How well do first-principles methods describe Chevrel LiMo6S8?

Band gap. Calculations give 0.00 eV with GFN1-xTB (tight binding), 0.00 eV with LDA, 0.00 eV with PBE, 0.00 eV with LDA (VWN), 0.00 eV with r2SCAN and 0.00 eV with PBEsol. Experiment gives 0 eV (a metal, no gap).